Computed values

Ag₄O₄PbSr (C2) by MACE-MPA-0 (machine-learned potential) => shear modulus (Hill average) 11.13 GPa, Young's modulus (Hill average) 30.21 GPa, highest zone-centre vibration of the computed cell 450.0 cm⁻¹, Poisson's ratio (Hill average) 0.357, longitudinal speed of sound in a polycrystal 2.689 km/s, transverse speed of sound in a polycrystal 1.269 km/s
ordered In₀.₅Al₀.₅Ge (P4/mmm) by PBEsol => elastic constant C11 47.04 GPa, elastic constant C12 73.40 GPa, elastic constant C13 49.63 GPa, elastic constant C33 67.64 GPa, elastic constant C44 16.87 GPa
Ge₂Mo₂TaZr (P4mm) by HSE06 => lowest optical phonon at the zone centre (negative if imaginary) 91.42 cm⁻¹
alpha-Ga₂O₃ by r2SCAN+D3(BJ)-ATM => calculated band gap 3.55 eV [experiment: band gap 5.1 eV (α, corundum)]
Na₆OTe₂ (P3̄m1) by r2SCAN (remark: without LO-TO splitting) => top optical phonon 375 cm⁻¹
LiSr2AgO4 (P4/mmm) by PBEsol => elastic constant C33 166.1 GPa, elastic constant C44 39.27 GPa, Poisson's ratio (Hill average) 0.272, longitudinal speed of sound in a polycrystal 5.513 km/s, transverse speed of sound in a polycrystal 3.084 km/s, elastic Debye temperature 427.8 K
Mo₄TaTiW₂ (P4/mmm) by EAM (force field) => volume 16.2 Å³ per atom
Ag₃Zr₂ (P4/nmm) by HSE12s => density of states within about 0.2 eV of the Fermi level 0.526 states/eV per atom
Ga₂MgTe₄ (P4̄2m) by HSE06 => calculated band gap 1.46 eV
MgCuP (P4/nmm) by TM => energy of formation -0.44 eV per atom
As₂Ba₂Sr (P3̄m1), +1.5% equibiaxial strain in (0001) by r2SCAN (remark: without LO-TO splitting) => top optical phonon 136 cm⁻¹
AlInPSb (R3m) by MACE-MPA-0 (machine-learned potential) => volume 27.9 Å³ per atom